Simulation summary

HSE06 run on Li3VSSe3 (R3m) finished: volume = 28.8 Å³/atom
optPBE-vdW run on Pd2PtSn4 (C2/m, no. 12) finished: volume = 22.2 Å³/atom
r2SCAN+D3(BJ) run on C4F6 (R-3m, no. 166), at 4.5 GPa finished: volume = 10.8 Å³/atom
PBEsol run on Sc2MnC2 (C2/m) finished: volume = 12.8 Å³/atom
PBEsol run on VMn2Ge (P4/mmm, no. 123), biaxially strained by -1.2% in the (100) plane finished: volume = 11.4 Å³/atom
r²SCAN run on NiIn5 (I4/mcm, no. 140) finished: volume = 22.2 Å³/atom
r²SCAN run on BAl3PSb3 (R3m) finished: volume = 25.1 Å³/atom
r2SCAN+rVV10 run on OsS2Br12 (C2/m, no. 12) finished: volume = 31.0 Å³/atom
SevenNet-0 (machine-learned potential) run on Co5Ni3Pd2 (Amm2, no. 38) finished: volume = 11.9 Å³/atom
PBEsol run on Mg2CdSnSe4 (Pmm2, no. 25) finished: volume = 22.5 Å³/atom
r2SCAN+D3(BJ) run on Sb4S2Se3Te (Pm, no. 6) finished: volume = 27.5 Å³/atom
r2SCAN+rVV10 run on Ti5Co4Al (P4/mmm, no. 123) finished: volume = 13.8 Å³/atom
SOGGA11 run on Ga4NPAs2 (Pmm2, no. 25) finished: volume = 18.8 Å³/atom
optB88-vdW run on C11b Cr2Al (I4/mmm), at 2 GPa finished: volume = 12.3 Å³/atom
r²SCAN run on Ba6Bi3N2 (I4/mmm, no. 139), uniaxially strained by -1% along [110] finished: volume = 37.6 Å³/atom
HSE12s run on La2Ru3CoGa4 (P-4m2, no. 115) finished: volume = 18.5 Å³/atom